First-principles data

a Ge dangling bond (backed by two Si and one Ge) near the interface of SiO2 on relaxed Si0.5Ge0.5(001), 0.5 Å into the Si0.5Ge0.5 from interface 2, total charge +1, reaction: Ge-H + H on an anion → bare Ge + H2
functional: HISS
remark: one path at one site in one model; the same calculation in HSE06 missed its lab check
ΔE of the initial state vs. lone neutral DB, free H₂ and one hole at E_VBM(Si₀.₅Ge₀.₅): -0.16 eV
energy of the transition structure minus the summed energies of a lone neutral dangling bond, a gas-phase H₂ molecule and a hole at the Si₀.₅Ge₀.₅ VB maximum: 0.36 eV
final-state energy EFS measured from the separated neutral dangling bond, gas-phase H₂ and hole at the top of the Si₀.₅Ge₀.₅ valence band: 0.17 eV